Computed values

NbTe4 (space group P4/mcc) by PBEsol → lowest optical phonon frequency at Γ (imaginary shown as negative) 37.01 1/cm
lithium orthoantimonate (Li3SbO4) (space group I4/mmm) by PBEsol → lowest optical phonon frequency at Γ (imaginary shown as negative) -126.8 1/cm